Simulation summary

## In2HfCl2Br4 in C2/m, (001) surface, 11.9 Å film
HLE17 results
ionization potential: 7.93 eV

## CuAgCo₂ in R3̄m, rhombohedral, (112̄0)-oriented surface, 6.5 Å thick
EAM (force field) results
surface energy: 1.53 J/m²

## SnTa₃ in Pm3̄n, cubic, substitutional bismuth impurity at the tin site (Bi_Sn), x_Bi = 12.5%
HISS results
density of states within about 0.4 eV of the Fermi level: 0.669 states/eV per atom

## MnZnTi2O6 in R3, Cd substituting for Zn, 1 in 4
PBEsol+DMFT results
largest lasting moment of a d shell in the paramagnet: 4.787 μB
largest instantaneous moment of a d shell: 4.809 μB

## Pt₃TeSSe₄ in P3m1, trigonal, substitutional bismuth impurity at the selenium site (Bi_Se) (site 4 of 4), on 1 of 16 sublattice sites
optB88-vdW results
density of states within about 0.4 eV of the Fermi level: 0.286 states/eV per atom

## HfZrCr4 in F-43m, V substituting for Cr, 1 in 16
vdW-DF results
remark: doubtful: it includes the strain energy of another functional's geometry
substitution energy: 0.00 eV

## Nb2AsP in C2, Bi substituting for P (site 2 of 2), 1 in 9
r2SCAN50 results
theoretical gap between filled and empty levels: 0.062 eV

## Cd₄S₃Se in P4̄m2, tetragonal, substitutional nitrogen impurity at the sulfur site (N_S) (site 1 of 2), on 1 of 12 sublattice sites
LDA results
theoretical widest gap near the Fermi level: 0.487 eV
theoretical gap between filled and empty levels: 0.000 eV

## Al₄RhCoIr in Amm2, orthorhombic
r2SCAN results
density: 7.771 g/cm³
mean distance to the nearest neighbour: 2.510 Å
lattice constant a: 4.146 Å
lattice constant b: 5.696 Å
lattice constant c: 8.360 Å
mean distance from Rh to its 12 nearest neighbours: 2.655 Å

## TaTiSi, (100)-oriented film, film thickness ~11 Å, plane indexed on the ordered lattice
rev-vdW-DF2 results
density of states within about 0.2 eV of the Fermi level: 0.817 states/eV per atom

## W₂TaS₄Te₂ in Cm, monoclinic
r2SCAN+D3(BJ) results
density: 8.190 g/cm³
mean distance to the nearest neighbour: 2.478 Å
lattice constant a: 13.14 Å
lattice constant b: 3.348 Å
lattice constant c: 10.17 Å
β of the conventional cell: 122.4 °

## Hf5C4N in Immm
PBEsol results
energy of formation: -1.23 eV per atom

## BaCu2Sb2 in P4/nmm, (100) surface, 4.6 Å film
HSE06 results
theoretical band gap: 0.00 eV

## ZnRbP in P6₃/mmc, hexagonal, (112̄0)-oriented surface, 8.1 Å thick
LDA results
ionization potential: 3.51 eV

## Mg4Ir2GeSi in P-6m2, Bi substituting for Ge, 1 in 4
MS-B86bl results
remark: doubtful: it includes the strain energy of another functional's geometry
substitution energy: 1.68 eV

## CuZrGe in I4/mmm, tetragonal, substitutional silicon impurity at the germanium site (Si_Ge), on 1 of 10 sublattice sites
r2SCAN+SOC results
density of states within about 0.4 eV of the Fermi level: 0.318 states/eV per atom